Simulation summary

According to DFT (PBE), a sheet of In2SeS (-2% biaxial strain in its plane) has an E_strained − E_unstrained of 7.328 meV/atom and a mean in-plane 2D stress (positive = tensile) of -1.520 N/m.
According to HSE06@PBE, PbSiO₄ in Pmn2₁, orthorhombic has a theoretical direct gap Eg,dir of 1.254 eV.
At the DFT-LDA level, WNbAlC in P3̄m1, trigonal shows a theoretical Eg of 0.00 eV.
According to DFT-LDA, PtGeAs in F4̄3m, cubic has a volume of 18.0 Å3/atom.